Simulation summary

crystal; symmetry; system; functional; remark; result
cubic lutetium pyrogermanate(211); -; atoms: as cut, against: GaAs; r2SCAN; -; "depth of the valence band maximum below the vacuum level in semilocal DFT 6.15 eV; E_vac − E_CBM (semilocal DFT) 2.13 eV; electron injection barrier from GaAs (non-hybrid DFT) 2.02 eV; hole injection barrier from GaAs without a hybrid functional 1.03 eV; limiting barrier height for carriers from GaAs without a hybrid functional 1.03 eV"
monoclinic Ge₃Mo₂O₁₂(100); C2/c; -; r2SCAN+rVV10; -; "depth of the valence band maximum below the vacuum level in semilocal DFT 8.94 eV; E_vac − E_CBM (semilocal DFT) 6.18 eV"
ilmenite magnesium titanate(101̄4); -; -; r2SCAN; about 1.5 eV less on a face of like energy; "depth of the valence band maximum below the vacuum level in semilocal DFT 7.66 eV; E_vac − E_CBM (semilocal DFT) 3.61 eV"
rhombohedral SrTh₂C₂N₆(112̄0); R3̄m; -; r2SCAN; -; "depth of the valence band maximum below the vacuum level in semilocal DFT 3.18 eV; E_vac − E_CBM (semilocal DFT) 0.92 eV"